Calculated properties

Formula & Space group & Theory & Result \\
\hline
Bi2CuAlS5 & P21/m, monoclinic & r2SCAN+rVV10 & formation energy -0.58 eV/atom \\
CoN$_{4}$TaZn$_{3}$ & P2$_{1}$/c & r²SCAN & volume 12.8 Å³/atom \\
O$_{4}$SnTa & C2/c & r2SCAN+rVV10 & calculated least direct gap 1.57 eV \\
Sn2IrO6 & Pnnm & r2SCAN+rVV10 & volume 11.6 Å³/atom \\